Calculated properties

Q: What does r²SCAN+rVV10 give for CHF3 adsorbed on bare Ru(0001) (coverage 0.99 per nm², intact)?
A: The deformation energy of the surface is 0.00 eV, the deformation energy of the adsorbate is 0.00 eV, the interaction energy of the deformed adsorbate and surface is -0.28 eV, the nonlocal dispersion term of the adsorption energy is -0.20 eV, the zero-point energy change on adsorption is 0.01 eV and the highest harmonic wavenumber of the adsorbate is 3069 cm-1.

Task: estimate the r²SCAN+rVV10 result for Ru(EtCp)2 adsorbed on hydroxylated monoclinic HfO2(-111), with 2.3 terminal OH and 2.3 bridging OH per nm² (0.76 intact molecules per nm²).
Answer: deformation energy of the surface 0.08 eV, deformation energy of the adsorbate 0.10 eV, interaction energy of the deformed adsorbate and surface -1.30 eV and nonlocal dispersion term of the adsorption energy -0.72 eV

Q: What does r²SCAN+rVV10 give for EtNH2 adsorbed on β-Si3N4(0001) with 6.0 NH2 and 6.0 NH per nm² (0.67 intact molecules per nm²)?
A: The deformation energy of the surface is 0.01 eV, the deformation energy of the adsorbate is 0.00 eV, the interaction energy of the deformed adsorbate and surface is -0.41 eV and the nonlocal dispersion term of the adsorption energy is -0.19 eV.

Q: What does r²SCAN+rVV10 give for WF6 adsorbed on bare β-Ga2O3(010) (coverage 0.73 per nm², intact) (remark: the surface is metastable, as it has a lower form; at best metastable, as a reacted form is lower in r2SCAN+rVV10; a bond of the surface opens)?
A: The deformation energy of the surface is 4.53 eV, the deformation energy of the adsorbate is 4.57 eV, the interaction energy of the deformed adsorbate and surface is -11.86 eV and the nonlocal dispersion term of the adsorption energy is -0.45 eV.

Task: estimate the r²SCAN+rVV10 result for C2H6 adsorbed on Cl-terminated Si(100)-(2×1) with one Cl per dimer atom (0.85 intact molecules per nm²).
Answer: deformation energy of the surface 0.00 eV, deformation energy of the adsorbate 0.00 eV, interaction energy of the deformed adsorbate and surface -0.17 eV and nonlocal dispersion term of the adsorption energy -0.12 eV

Task: estimate the r²SCAN+rVV10 result for Mo(NtBu)2(NMe2)2 adsorbed on hydroxylated monoclinic ZrO2(-111), with 4.5 bridging OH per nm² (0.56 intact molecules per nm²) (remark: a bond of the surface opens).
Answer: deformation energy of the surface 1.37 eV, deformation energy of the adsorbate 2.26 eV, interaction energy of the deformed adsorbate and surface -5.79 eV and nonlocal dispersion term of the adsorption energy -1.18 eV

Task: estimate the r²SCAN+rVV10 result for OH on am-SiO2 with a surface Si-CH3 concentration of 4.1×10¹⁴ cm⁻² (0.69 intact molecules per nm²) (remark: one small patch, and a learned potential made the glass; at best metastable, as a reacted form is lower in r2SCAN+rVV10; a bond of the surface opens).
Answer: deformation energy of the surface 5.09 eV, deformation energy of the adsorbate 0.01 eV, interaction energy of the deformed adsorbate and surface -6.52 eV, nonlocal dispersion term of the adsorption energy -0.01 eV, zero-point energy change on adsorption 0.15 eV and highest harmonic wavenumber of the adsorbate 3809 cm-1

Task: estimate the r²SCAN+rVV10 result for adsorbed WCl6 on bare Mo(110) (0.89 intact molecules per nm²) (remark: at best metastable, as a reacted form is lower in r2SCAN+rVV10).
Answer: deformation energy of the surface 0.13 eV, deformation energy of the adsorbate 1.52 eV, interaction energy of the deformed adsorbate and surface -5.92 eV and nonlocal dispersion term of the adsorption energy -0.70 eV

Q: What does r²SCAN+rVV10 give for CF4 on a distorted clean cubic TaN(100) surface (0.65 intact molecules per nm²) (remark: the program warned about an electronic state; the thin slab distorts; the surface is metastable, as it has a lower form; at best metastable, as a reacted form is lower in r2SCAN+rVV10)?
A: The deformation energy of the surface is 0.00 eV, the deformation energy of the adsorbate is 0.01 eV, the interaction energy of the deformed adsorbate and surface is -0.34 eV, the nonlocal dispersion term of the adsorption energy is -0.23 eV, the zero-point energy change on adsorption is 0.01 eV and the highest harmonic wavenumber of the adsorbate is 1257 cm-1.

Q: What does r²SCAN+rVV10 give for AlN(0001) with NH2 on three of every four top Al atoms and NH3 on the fourth, with adsorbed WF6 (1.00 intact molecules per nm²) (remark: the gap nearly closes, so it's sensitive to the cell and method; the slab has an unscreened polarization field)?
A: The deformation energy of the surface is 0.00 eV, the deformation energy of the adsorbate is 0.00 eV, the interaction energy of the deformed adsorbate and surface is -0.34 eV and the nonlocal dispersion term of the adsorption energy is -0.22 eV.

Task: estimate the r²SCAN+rVV10 result for adsorbed HfF4 on bare Co(0001) (1.19 intact molecules per nm²).
Answer: deformation energy of the surface 0.23 eV, deformation energy of the adsorbate 1.25 eV, interaction energy of the deformed adsorbate and surface -2.39 eV, nonlocal dispersion term of the adsorption energy -0.39 eV, zero-point energy change on adsorption 0.00 eV and highest harmonic wavenumber of the adsorbate 660 cm-1

Task: estimate the r²SCAN+rVV10 result for Co(CO)3(NO) on amorphous Al2O3 with 7.2 OH/nm² (0.90 intact molecules per nm²) (remark: one small patch, and a learned potential made the glass; the surface is metastable, as it has a lower form).
Answer: deformation energy of the surface 0.05 eV, deformation energy of the adsorbate 0.01 eV, interaction energy of the deformed adsorbate and surface -0.74 eV and nonlocal dispersion term of the adsorption energy -0.41 eV

Q: What does r²SCAN+rVV10 give for Pt(MeCp)Me3 adsorbed on hydroxylated anatase TiO2(001), with 4.7 terminal OH per nm² (0.78 intact molecules per nm²) (remark: the real surface's reconstruction is left out)?
A: The deformation energy of the surface is 0.09 eV, the deformation energy of the adsorbate is 0.07 eV, the interaction energy of the deformed adsorbate and surface is -0.92 eV and the nonlocal dispersion term of the adsorption energy is -0.43 eV.

Task: estimate the r²SCAN+rVV10 result for MeOH adsorbed on hydroxylated bixbyite In2O3(111), with 3.4 bridging OH per nm² (coverage 0.56 per nm², intact).
Answer: deformation energy of the surface 0.21 eV, deformation energy of the adsorbate 0.09 eV, interaction energy of the deformed adsorbate and surface -1.51 eV, nonlocal dispersion term of the adsorption energy -0.20 eV, zero-point energy change on adsorption 0.06 eV and highest harmonic wavenumber of the adsorbate 3118 cm-1

Task: estimate the r²SCAN+rVV10 result for NH adsorbed on Ir(111), with a quarter layer of O in fcc hollows (2×2) (coverage 0.98 per nm², intact).
Answer: deformation energy of the surface 0.27 eV, deformation energy of the adsorbate 0.01 eV, interaction energy of the deformed adsorbate and surface -4.56 eV, nonlocal dispersion term of the adsorption energy -0.17 eV, zero-point energy change on adsorption 0.21 eV and highest harmonic wavenumber of the adsorbate 3476 cm-1

Task: estimate the r²SCAN+rVV10 result for HCOOH on NH2/OH/NH-terminated amorphous Si2N2O (1.7/3.4/3.4 groups per nm²) (0.85 intact molecules per nm²) (remark: one small patch, and a learned potential made the glass; the surface is metastable, as it has a lower form).
Answer: deformation energy of the surface 0.16 eV, deformation energy of the adsorbate 0.19 eV, interaction energy of the deformed adsorbate and surface -1.31 eV, nonlocal dispersion term of the adsorption energy -0.20 eV, zero-point energy change on adsorption 0.02 eV and highest harmonic wavenumber of the adsorbate 3015 cm-1

Task: estimate the r²SCAN+rVV10 result for adsorbed N2O on bare Ti(0001) (0.84 intact molecules per nm²) (remark: the slab's magnetism is unchecked; the slab's magnetism is probably much exaggerated; at best metastable, as a reacted form is lower in r2SCAN+rVV10).
Answer: deformation energy of the surface 0.50 eV, deformation energy of the adsorbate 3.86 eV, interaction energy of the deformed adsorbate and surface -9.14 eV, nonlocal dispersion term of the adsorption energy -0.23 eV, zero-point energy change on adsorption -0.02 eV and highest harmonic wavenumber of the adsorbate 1161 cm-1

Q: What does r²SCAN+rVV10 give for MgCp2 adsorbed on Si0.5Ge0.5(100)-(2×1), with one H on each dimer atom (0.82 intact molecules per nm²) (remark: one random arrangement of the alloy)?
A: The deformation energy of the surface is 0.00 eV, the deformation energy of the adsorbate is 0.00 eV, the interaction energy of the deformed adsorbate and surface is -0.49 eV and the nonlocal dispersion term of the adsorption energy is -0.39 eV.

Q: What does r²SCAN+rVV10 give for WCl5 adsorbed on bare NiSi(010), in the setting Pnma, whose b is the shortest axis (coverage 0.89 per nm², intact) (remark: the thin slab distorts; the surface is metastable, as it has a lower form; at best metastable, as a reacted form is lower in r2SCAN+rVV10)?
A: The deformation energy of the surface is 0.40 eV, the deformation energy of the adsorbate is 3.63 eV, the interaction energy of the deformed adsorbate and surface is -7.74 eV, the nonlocal dispersion term of the adsorption energy is -0.78 eV, the zero-point energy change on adsorption is 0.02 eV and the highest harmonic wavenumber of the adsorbate is 384 cm-1.

Q: What does r²SCAN+rVV10 give for MoCl5 on OH-terminated 4H-SiC(0001), all top-layer Si dangling bonds capped by OH (1.02 intact molecules per nm²) (remark: the gap nearly closes, so it's sensitive to the cell and method; an idealized termination)?
A: The deformation energy of the surface is 0.01 eV, the deformation energy of the adsorbate is 0.05 eV, the interaction energy of the deformed adsorbate and surface is -0.56 eV, the nonlocal dispersion term of the adsorption energy is -0.40 eV, the zero-point energy change on adsorption is 0.02 eV and the highest harmonic wavenumber of the adsorbate is 467 cm-1.

Q: What does r²SCAN+rVV10 give for TiCl4 on a single free h-BN sheet (0.74 intact molecules per nm²)?
A: The deformation energy of the surface is 0.00 eV, the deformation energy of the adsorbate is 0.00 eV, the interaction energy of the deformed adsorbate and surface is -0.39 eV, the nonlocal dispersion term of the adsorption energy is -0.26 eV, the zero-point energy change on adsorption is 0.01 eV and the highest harmonic wavenumber of the adsorbate is 502 cm-1.

Q: What does r²SCAN+rVV10 give for Si(CH3)3Cl(ads) on clean Rh(111) (1.01 intact molecules per nm²) (remark: at best metastable, as a reacted form is lower in r2SCAN+rVV10)?
A: The deformation energy of the surface is 0.04 eV, the deformation energy of the adsorbate is 0.05 eV, the interaction energy of the deformed adsorbate and surface is -0.98 eV and the nonlocal dispersion term of the adsorption energy is -0.50 eV.

Task: estimate the r²SCAN+rVV10 result for NH2 adsorption on clean Ia-3 Y2O3(111) (0.52 intact molecules per nm²).
Answer: deformation energy of the surface 1.67 eV, deformation energy of the adsorbate 0.01 eV, interaction energy of the deformed adsorbate and surface -2.76 eV, nonlocal dispersion term of the adsorption energy -0.12 eV, zero-point energy change on adsorption 0.14 eV and highest harmonic wavenumber of the adsorbate 3476 cm-1

Task: estimate the r²SCAN+rVV10 result for adsorbed H2S on bare Ta(110) (0.81 intact molecules per nm²) (remark: at best metastable, as a reacted form is lower in r2SCAN+rVV10).
Answer: deformation energy of the surface 0.09 eV, deformation energy of the adsorbate 0.02 eV, interaction energy of the deformed adsorbate and surface -1.48 eV, nonlocal dispersion term of the adsorption energy -0.22 eV, zero-point energy change on adsorption 0.10 eV and highest harmonic wavenumber of the adsorbate 2450 cm-1